Computed values

amorphous InGaZnO_x (In/Ga/Zn molar ratio 2/3/1), O atom (bonded to 2 In and 2 Ga; 2.81 Å from the defect) at an O vacancy with one H 2.1 Å away (charge -1; as H on metal; the missing O was bonded to 1 In and 2 Ga; the metals nearest to the vacant site are Ga at 1.6 Å, Ga at 1.6 Å, In at 2.3 Å, Ga at 3.5 Å and Ga at 3.8 Å) by HSE06 on r2SCAN geometries (remark: such values missed their lab check; a learned potential made the glass; metals trap two of the electrons, and in HSE06 such forms are almost never as stable as charge +1) -> quadrupole coupling C_Q of ¹⁷O -3.82 MHz
adsorbate-free CoSi₂(111) cut to expose an intact Si-Co-Si sandwich layer, surface Si atom (bonded to 3 Co and 3 Si, and to I of the adsorbate; 0.1 Å below the adsorbate-free surface's top heavy atom; one of 2 alike) beside reacted SiI4 (split into I2Si (on Co and Si) and 2 × I (on Co and Si)), coverage 0.91 × 10¹⁴ cm⁻² by r2SCAN on r2SCAN+rVV10 geometries (remark: other products may be lower) -> Bader charge of Si (ground state) 0.65 e, Bader charge of Si (with the core hole, counting its charge) -0.30 e
S diffusion along the Σ5 twist grain boundary on the (001) plane of fcc Rh by RPBE (remark: the same calculation in r2SCAN missed its lab check) -> segregation energy from its most stable site in bulk Rh (negative if bound) -1.21 eV
reaction 1/2 [ScI3]2(g) + 6 SiH2I2(g) → ScSi(s) + 5 SiHI3(g) + 7/2 H2(g) by ωB97M-V with measured sublimation enthalpies and rev-vdW-DF2's formation energy of the solid (remark: this method missed its lab check) -> reaction enthalpy at 298 K 0.89 eV